Q: What does PET-OMat-S (machine-learned potential) give for TaRu2Al6 (Fmmm, no. 69)?
A: The lowest optical phonon at the zone centre (negative if imaginary) is -48.42 cm⁻¹.

Q: What does PET-OMat-S (machine-learned potential) give for Sc2GaZn (Fm-3m, no. 225)?
A: The lowest optical phonon at the zone centre (negative if imaginary) is 149.8 cm⁻¹.

Q: What does MACE-MPA-0 (machine-learned potential) give for Mg2Cd2Zn3S7 (Cm)?
A: The lowest optical phonon at the zone centre (negative if imaginary) is 36.87 cm⁻¹.

Task: estimate the PET-OMat-S (machine-learned potential) result for YbScRh2Te2 (P-4m2, no. 115).
Answer: lowest optical phonon at the zone centre (negative if imaginary) 105.8 cm⁻¹

Task: estimate the DFT-PBEsol result for CaMgGa2Al (I-4m2, no. 119).
Answer: lowest optical phonon at the zone centre (negative if imaginary) 107.5 cm⁻¹

Task: estimate the DFT-r2SCAN result for Cu2TiF6 (P-31m).
Answer: lowest optical phonon at the zone centre (negative if imaginary) 80.36 cm⁻¹

Task: estimate the EAM (force field) result for Mg5Ni6Al (Immm, no. 71).
Answer: lowest optical phonon at the zone centre (negative if imaginary) -81.11 cm⁻¹

Q: What does DFT-r2SCAN give for Ta5W3 (Im-3m)?
A: The lowest optical phonon at the zone centre (negative if imaginary) is 124.9 cm⁻¹.